First-principles data

Ga2Al2AsP3 (Pm) by GGA-PBEsol → energy of mixing from GaAlAs2 and GaAlP2 in the Pmc21 structure 4.232 meV/atom